Calculated properties

Q: What does PBEsol (partly with r²SCAN force constants) + T-matrix and Boltzmann transport give for F on the O site in rutile stannic oxide (q = +1, defect density 1×10²⁰ cm⁻³, without phonon-carrier scattering, orientational average) (remark: the same calculation in r2SCAN missed its lab check on dopants that give free carriers; the defect's scattering is probably a little low)?
A: The suppression of the phonon thermal conductivity at 300 K is 8.1 % and the added lattice thermal resistivity Δ(1/κL) at 300 K is 2.3 m K/kW.

Q: What does HSE06 (partly with r²SCAN force constants) + T-matrix and Boltzmann transport give for As on the O site in rock-salt magnesia (charge state -1, free-carrier scattering neglected, defect concentration 1 × 10²⁰ cm⁻³) (remark: the same calculation in r2SCAN missed its lab check on dopants that give free carriers; the defect's scattering is probably a little low)?
A: The suppression of the phonon thermal conductivity at 300 K is 34 % and the added lattice thermal resistivity Δ(1/κL) at 300 K is 9.5 m K/kW.

Task: estimate the HSE06 (partly with r²SCAN force constants) + T-matrix and Boltzmann transport result for Te on Si's site in diamond cubic Si (space group Fd-3m) (charge +2, no free-carrier scattering, 1e20 defects/cm³) (remark: the same calculation in r2SCAN missed its lab check on dopants that give free carriers).
Answer: suppression of the phonon thermal conductivity at 300 K 58 % and added lattice thermal resistivity Δ(1/κL) at 300 K 8.0 m K/kW

Task: estimate the r²SCAN + T-matrix and Boltzmann transport result for N on the O site in sapphire (aluminium oxide) (q = -1, defect density 1×10²⁰ cm⁻³, without phonon-carrier scattering, orientational average) (remark: this method missed its lab check on dopants that give free carriers; the defect's scattering is probably a little low).
Answer: suppression of the phonon thermal conductivity at 300 K 3.6 % and added lattice thermal resistivity Δ(1/κL) at 300 K 0.95 m K/kW

Q: What does PBEsol (partly with r²SCAN force constants) + T-matrix and Boltzmann transport give for W on In's site in zinc-blende InP (space group F-43m) (charge +1, 2 unpaired electrons, no free-carrier scattering, 1e20 defects/cm³) (remark: the same calculation in r2SCAN missed its lab check on dopants that give free carriers; the defect's scattering is probably a little low; leaves out scattering by the defect's spin or reorientation)?
A: The suppression of the phonon thermal conductivity at 300 K is 48 % and the added lattice thermal resistivity Δ(1/κL) at 300 K is 18 m K/kW.

Task: estimate the PBEsol (partly with r²SCAN force constants) + T-matrix and Boltzmann transport result for As on the C site in 4H-carborundum (space group P6_3mc, hexagonal) (4H, hex. C site, net charge +1, 1E+20 defects/cc, excl. free-carrier scattering, orientation avg.) (remark: the same calculation in r2SCAN missed its lab check on dopants that give free carriers; the defect's scattering is probably a little low).
Answer: suppression of the phonon thermal conductivity at 300 K 59 % and added lattice thermal resistivity Δ(1/κL) at 300 K 3.4 m K/kW

Task: estimate the r²SCAN + T-matrix and Boltzmann transport result for S on the N site in beta-trisilicon tetranitride (space group P6_3/m, hexagonal) (N position 2c on the triad axis, defect charge +1, n_defect = 1 × 10²⁰ cm⁻³, carrier–phonon scattering omitted, orientation-averaged) (remark: this method missed its lab check on dopants that give free carriers; the defect's scattering is probably a little low; this method makes the pure crystal's conductivity far too high; a defect's relative effect may be much too large).
Answer: suppression of the phonon thermal conductivity at 300 K 39 %

Q: What does PBEsol (partly with r²SCAN force constants) + T-matrix and Boltzmann transport give for interstitial Si in boron nitride (BN) (space group F-43m, cubic) (neutral, defect concentration 1 × 10²⁰ cm⁻³) (remark: the same calculation in r2SCAN missed its lab check; from a small supercell, whose images affect the defect strongly)?
A: The suppression of the phonon thermal conductivity at 300 K is 73 % and the added lattice thermal resistivity Δ(1/κL) at 300 K is 3.2 m K/kW.

Q: What does HSE06 (partly with r²SCAN force constants) + T-matrix and Boltzmann transport give for Hf on the B site in cubic boron monophosphide (1×10²⁰ cm⁻³ defects in the +1 charge state, Hf displaced from the lattice site on relaxation, without phonon–carrier scattering) (remark: the same calculation in r2SCAN missed its lab check on dopants that give free carriers; from a small supercell, whose images affect the defect strongly)?
A: The suppression of the phonon thermal conductivity at 300 K is 81 % and the added lattice thermal resistivity Δ(1/κL) at 300 K is 7.8 m K/kW.

Task: estimate the HSE06 (partly with r²SCAN force constants) + T-matrix and Boltzmann transport result for H on As's site in zinc-blende AlAs (space group F-43m) (charge +2, H relaxed off the site, no free-carrier scattering, 1e20 defects/cm³) (remark: the same calculation in r2SCAN missed its lab check on dopants that give free carriers; the defect's scattering is probably a little low).
Answer: suppression of the phonon thermal conductivity at 300 K 75 % and added lattice thermal resistivity Δ(1/κL) at 300 K 30 m K/kW

Q: What does HSE06 (partly with r²SCAN force constants) + T-matrix and Boltzmann transport give for Sn on Ga's site in ZnInGaO4 (space group R3m) (ordered model, charge +1, no free-carrier scattering, 1e20 defects/cm³, averaged over directions) (remark: the same calculation in r2SCAN missed its lab check on dopants that give free carriers; the defect's scattering is probably a little low; the real, disordered material conducts heat much less well; probably a little high, from the phonon mesh)?
A: The suppression of the phonon thermal conductivity at 300 K is 6.3 % and the added lattice thermal resistivity Δ(1/κL) at 300 K is 2.7 m K/kW.

Q: What does PBEsol (partly with r²SCAN force constants) + T-matrix and Boltzmann transport give for a vacancy on As's site in zinc-blende InAs (space group F-43m) (charge +3, no free-carrier scattering, 1e20 defects/cm³) (remark: the same calculation in r2SCAN missed its lab check on dopants that give free carriers; the defect's scattering is probably a little low; the host's gap nearly or wholly closes in this functional; a lower structure may have been missed; this charge state may not be the stable one)?
A: The suppression of the phonon thermal conductivity at 300 K is 65 % and the added lattice thermal resistivity Δ(1/κL) at 300 K is 89 m K/kW.

Q: What does HSE06 (partly with r²SCAN force constants) + T-matrix and Boltzmann transport give for substitutional B in carbon (C) (space group Fd-3m, cubic) (neutral charge state, 1 unpaired electron, defect concentration 1 × 10²⁰ cm⁻³) (remark: the same calculation in r2SCAN missed its lab check; leaves out scattering by the defect's spin or reorientation; the change in the bonds probably reaches beyond the atoms calculated; rough, as its electronic state depends on the k-points; the force constants are rough)?
A: The suppression of the phonon thermal conductivity at 300 K is 46 % and the added lattice thermal resistivity Δ(1/κL) at 300 K is 0.33 m K/kW.

Task: estimate the HSE06 (partly with r²SCAN force constants) + T-matrix and Boltzmann transport result for C on Zn's site in wurtzite ZnO (space group P63mc) (charge +2, C relaxed off the site, no free-carrier scattering, 1e20 defects/cm³, averaged over directions) (remark: the same calculation in r2SCAN missed its lab check on dopants that give free carriers; the defect's scattering is probably a little low; rough, as an atom is too loosely held to be harmonic).
Answer: suppression of the phonon thermal conductivity at 300 K 69 % and added lattice thermal resistivity Δ(1/κL) at 300 K 41 m K/kW

Q: What does PBEsol (partly with r²SCAN force constants) + T-matrix and Boltzmann transport give for C on the N site in 2H-aluminium nitride (q = -1, defect density 1×10²⁰ cm⁻³, without phonon-carrier scattering, orientational average) (remark: the same calculation in r2SCAN missed its lab check on dopants that give free carriers; the defect's scattering is probably a little low; the change in the bonds probably reaches beyond the atoms calculated)?
A: The suppression of the phonon thermal conductivity at 300 K is 14 % and the added lattice thermal resistivity Δ(1/κL) at 300 K is 0.50 m K/kW.

Task: estimate the HSE06 (partly with r²SCAN force constants) + T-matrix and Boltzmann transport result for F on N's site in wurtzite GaN (space group P63mc) (charge +2, no free-carrier scattering, 1e20 defects/cm³, averaged over directions) (remark: the same calculation in r2SCAN missed its lab check on dopants that give free carriers; the defect's scattering is probably a little low).
Answer: suppression of the phonon thermal conductivity at 300 K 50 % and added lattice thermal resistivity Δ(1/κL) at 300 K 4.3 m K/kW

Q: What does PBEsol (partly with r²SCAN force constants) + T-matrix and Boltzmann transport give for Sn on the Ga site in zinc-blende gallium(III) phosphide (charge state +1, free-carrier scattering neglected, defect concentration 1 × 10²⁰ cm⁻³) (remark: the same calculation in r2SCAN missed its lab check on dopants that give free carriers; the defect's scattering is probably a little low)?
A: The suppression of the phonon thermal conductivity at 300 K is 44 % and the added lattice thermal resistivity Δ(1/κL) at 300 K is 8.1 m K/kW.

Q: What does HSE06 (partly with r²SCAN force constants) + T-matrix and Boltzmann transport give for a vacancy on O's site in beta-gallia (space group C2/m, monoclinic) (O site (CN = 3, shared by two Ga tetrahedra), charge-neutral, 1x10^20 defects per cm³, mean over crystal directions) (remark: the same calculation in r2SCAN missed its lab check; probably a little high, from the phonon mesh; a lower structure may have been missed; this charge state may not be the stable one)?
A: The suppression of the phonon thermal conductivity at 300 K is 9.2 % and the added lattice thermal resistivity Δ(1/κL) at 300 K is 6.2 m K/kW.

Q: What does PBEsol (partly with r²SCAN force constants) + T-matrix and Boltzmann transport give for P on the Be site in α-beryllia (q = +3, defect density 1×10²⁰ cm⁻³, without phonon-carrier scattering, orientational average) (remark: the same calculation in r2SCAN missed its lab check on dopants that give free carriers; the defect's scattering is probably a little low; from a small supercell, whose images affect the defect strongly; the force constants are rough)?
A: The suppression of the phonon thermal conductivity at 300 K is 59 % and the added lattice thermal resistivity Δ(1/κL) at 300 K is 3.9 m K/kW.

Task: estimate the r²SCAN + T-matrix and Boltzmann transport result for Ca on Ga's site in zinc-blende GaAs (space group F-43m) (charge -1, no free-carrier scattering, 1e20 defects/cm³) (remark: this method missed its lab check on dopants that give free carriers; the defect's scattering is probably a little low).
Answer: suppression of the phonon thermal conductivity at 300 K 52 % and added lattice thermal resistivity Δ(1/κL) at 300 K 26 m K/kW

Task: estimate the r²SCAN + T-matrix and Boltzmann transport result for interstitial Au in diamond-cubic Ge (space group Fd-3m) (charge +1, no free-carrier scattering, 1e20 defects/cm³) (remark: this method missed its lab check on dopants that give free carriers; rough, as an atom is too loosely held to be harmonic).
Answer: suppression of the phonon thermal conductivity at 300 K 58 % and added lattice thermal resistivity Δ(1/κL) at 300 K 23 m K/kW

Q: What does PBEsol (partly with r²SCAN force constants) + T-matrix and Boltzmann transport give for Zr on B's site in cubic BAs (space group F-43m) (charge +1, Zr relaxed off the site, no free-carrier scattering, 1e20 defects/cm³) (remark: the same calculation in r2SCAN missed its lab check on dopants that give free carriers; from a small supercell, whose images affect the defect strongly)?
A: The suppression of the phonon thermal conductivity at 300 K is 92 % and the added lattice thermal resistivity Δ(1/κL) at 300 K is 9.4 m K/kW.

Q: What does r²SCAN + T-matrix and Boltzmann transport give for B on the In site in bixbyite indium sesquioxide (space group Ia-3, cubic) (In site symmetry C2, defect charge 0, B off-site (interstitial + vacancy type), N_def = 1e20 cm^-3) (remark: this method missed its lab check)?
A: The suppression of the phonon thermal conductivity at 300 K is 32 % and the added lattice thermal resistivity Δ(1/κL) at 300 K is 35 m K/kW.

Q: What does r²SCAN + T-matrix and Boltzmann transport give for Te on the Sb site in cubic gallium(III) antimonide (charge state +1, free-carrier scattering neglected, defect concentration 1 × 10²⁰ cm⁻³) (remark: this method missed its lab check on dopants that give free carriers; the defect's scattering is probably a little low)?
A: The suppression of the phonon thermal conductivity at 300 K is 11 % and the added lattice thermal resistivity Δ(1/κL) at 300 K is 3.4 m K/kW.